Calculated properties

Formula, Symmetry, System, Functional, Result
tetragonal Al6CaKSi2(001) surface, P4/mmm, alternate slab termination, DFT (PBE), surface energy σ 0.43 J m-2
scheelite-type O4TcTl, -, -, hybrid DFT (HSE06), theoretical Eg 2.83 eV
BaAu2Ge2, I4/mmm, -, DFT (PBE), theoretical Eg 0.00 eV
monoclinic CeNiO6Sr2, P21/c, -, r2SCAN+U, mass density 5.97 g cm⁻³; decomposition energy (negative if stable) 54 meV atom⁻¹
Σ11(113) grain boundary in copper with segregated boron, -, -, VASP (PBEsol), separation work 3.65 J m-2; solute segregation energy -1.32 eV per solute; E_seg (weakest-bound solute) -1.32 eV; expansion normal to the grain boundary 0.240 angstrom
monoclinic Ga3MnNi3Si2, Cm, -, DFT (r2SCAN), theoretical Eg 0.00 eV
tetragonal Ge2Ni2Sr, I4/mmm, -, DFT (PBE), mean atomic volume 18.2 A^3/atom
rhombohedral I2La2Ru, R3m, -, optB86b-vdW, net magnetic moment μ 0.00 μB per atom